Calculated properties

| crystal | system | theory | remark | base-10 logarithm of the reverse rate constant (s⁻¹) including zero-point energy at 125 °C | base-10 logarithm of the reverse rate constant (s⁻¹) including zero-point energy at 400 °C |
|---|---|---|---|---|---|
| N vacancy near the SiO2/Al0.25Ga0.75N interface, polar faces of Al0.25Ga0.75N | 5.9 Å into the Al0.25Ga0.75N from interface 2, the N face, (000-1), of Al0.25Ga0.75N against SiO2, total charge +2, reaction: H in the N vacancy → the vacancy + H on a nearby anion | HISS + transition-state theory with a kT/h prefactor | one path at one site in one model; the products have a lower arrangement; not checked against measurements | 3.2 | 7.4 |